crystal  space group  method  κ_C/(κ_P + κ_C) at T = 300 K (r2SCAN+U phonon BTE) [%]  mean phonon Γ/ω (r2SCAN+U, 300 K) [%]
KFePtO4  Pnma  Boltzmann equation in r2SCAN+U  3.49  1.6